When NdV2O6(IO3) (space group Pbcm) is calculated with r²SCAN, the per-atom electron population of the occupied O(2p) states is 4.8 and the VBM-referenced center of mass of the occupied O 2p partial DOS is -2.16 eV. We ran r²SCAN+rVV10 on RbPaBr5 (space group C2/c) and found that its per-atom electron population of the occupied Rb(4p) states is 6.0, its VBM-referenced center of mass of the occupied Rb 4p partial DOS is -11.27 eV, its per-atom electron population of the occupied Pa(6d) states is 2.2, its per-atom electron population of the occupied Pa(5f) states is 1.9, its VBM-referenced center of mass of the occupied Pa 5f partial DOS is -1.24 eV and its per-atom electron population of the occupied Br(4p) states is 5.3. We ran r²SCAN+rVV10 on NpCl2F5 (space group P-1) and found that its per-atom electron population of the occupied F(2p) states is 5.3 and its VBM-referenced center of mass of the occupied F 2p partial DOS is -4.77 eV. When TiLuSi (space group P4/nmm) is calculated with r²SCAN, the per-atom electron population of the occupied Lu(5d) states is 2.2, the Lu 5d-band center vs. EF (occupied states) is -2.20 eV, the per-atom electron population of the occupied Lu(4f) states is 14, the Lu 4f-band center vs. EF (occupied states) is -4.64 eV, the per-atom electron population of the occupied Ti(3d) states is 2.9 and the Ti 3d-band center vs. EF (occupied states) is -1.47 eV. When AlZn8Ca3 (space group R3m) is calculated with r²SCAN, the per-atom electron population of the occupied Zn(3d) states is 10, the Zn 3d-band center vs. EF (occupied states) is -7.56 eV, the per-atom electron population of the occupied Al(3p) states is 3.2 and the Al 3p-band center vs. EF (occupied states) is -2.86 eV. We ran r²SCAN on AgPt9Rh2 (space group P4/mmm) and found that its per-atom electron population of the occupied Rh(4d) states is 8.2, its Rh 4d-band center vs. EF (occupied states) is -2.72 eV, its per-atom electron population of the occupied Pt(5d) states is 8.9, its Pt 5d-band center vs. EF (occupied states) is -3.41 eV, its per-atom electron population of the occupied Ag(4d) states is 9.8 and its Ag 4d-band center vs. EF (occupied states) is -4.42 eV. We ran r²SCAN on Ga3Zn4MgBa2 (space group P-4m2) and found that its per-atom electron population of the occupied Ga(4p) states is 3.3 and its Ga 4p-band center vs. EF (occupied states) is -1.96 eV. We ran r²SCAN on AgAu4In (space group C2/m) and found that its per-atom electron population of the occupied In(5p) states is 2.5 and its In 5p-band center vs. EF (occupied states) is -4.14 eV. We ran r²SCAN+rVV10 on CH6Cl5Hg2N3 (space group C2221) and found that its per-atom electron population of the occupied H(1s) states is 0.5, its VBM-referenced center of mass of the occupied H 1s partial DOS is -7.29 eV, its per-atom electron population of the occupied Cl(3p) states is 5.6 and its VBM-referenced center of mass of the occupied Cl 3p partial DOS is -1.66 eV. When Ag3ZnAl6 (space group P-3m1) is calculated with r²SCAN, the per-atom electron population of the occupied Ag(4d) states is 9.8, the Ag 4d-band center vs. EF (occupied states) is -5.85 eV, the per-atom electron population of the occupied Zn(3d) states is 10, the Zn 3d-band center vs. EF (occupied states) is -7.95 eV, the per-atom electron population of the occupied Al(3p) states is 2.3 and the Al 3p-band center vs. EF (occupied states) is -4.35 eV. When KCa7Si3O12F3 (space group P31c) is calculated with r²SCAN, the per-atom electron population of the occupied F(2p) states is 5.8 and the VBM-referenced center of mass of the occupied F 2p partial DOS is -3.35 eV. We ran r²SCAN on Bi2PtZr6 (space group P-62m) and found that its per-atom electron population of the occupied Zr(4d) states is 3.1, its Zr 4d-band center vs. EF (occupied states) is -1.74 eV, its per-atom electron population of the occupied Pt(5d) states is 8.7, its Pt 5d-band center vs. EF (occupied states) is -4.34 eV, its per-atom electron population of the occupied Bi(6s) states is 1.6 and its Bi 6s-band center vs. EF (occupied states) is -11.79 eV.